Computed values

compound; space group; case; functional; remark; result
(111) face of bare silver; -; ordered monolayer of the thiol C18H38S (R-SH → RS* + ½ H2, R = octadecyl), 3.97 molecules per nm², 2 per cell; BEEF-vdW on rev-vdW-DF2 geometries; not checked against measurements; work function of the uncoated surface 4.67 eV
Zn(C2H5)2 adsorbed on Mo(110) precovered with 8.0 Cl per nm²; -; 1.12 nm² cell; RPBE//rev-vdW-DF2; "the same calculation in rev-vdW-DF2 missed its lab check on clean surfaces; the layer rearranges into a higher form than its reference, and a lower one may exist"; adsorption energy (negative if bound) 1.40 eV
IGZO; P2/m; vacancy-silicon pair (VGa–SiGa), Ga and Zn ordered in rows, charge -2; r2SCAN meta-GGA; such values missed their lab check, which had only other elements; "initial-state Zn 2p binding-energy shift from the perfect crystal (one atom 2.7 Å from the defect's centre) -0.92 eV; initial-state Zn 2p binding-energy shift from the perfect crystal (one atom 2.8 Å from the defect's centre) -0.70 eV; initial-state Ga 2p binding-energy shift from the perfect crystal (one atom 3.6 Å from the defect's centre) -1.09 eV; initial-state Zn 2p binding-energy shift from the perfect crystal (one atom 4.3 Å from the defect's centre, the lower in value of 2 sorts there) -1.11 eV; initial-state Zn 2p binding-energy shift from the perfect crystal (one atom 4.3 Å from the defect's centre, the higher in value of 2 sorts there) -0.14 eV; initial-state Ga 2p binding-energy shift from the perfect crystal (one atom 4.9 Å from the defect's centre) -0.16 eV"
non-crystalline Al2O3 with 7.2 surface OH groups per square nanometer; -; "MoCl5 adsorbed on a full inhibitor layer of (dimethylamino)trimethylsilane (bound by SiMe3(NMe2) + H* → SiC3H9* + C2H7N; 2.7 per nm²), less one molecule per cell,, 1.11 nm² cell"; r2SCAN+rVV10; "one patch of a glass that a learned potential made; the slab has a lower form"; "shortest distance from the molecule's Cl to the surface's H 2.11 Å; shortest distance from the molecule's Mo to the surface's O 2.12 Å; height of the precursor's Mo above the undisturbed layer's top heavy atom -1.2 Å; net Bader charge of the adsorbed molecule -0.20 e"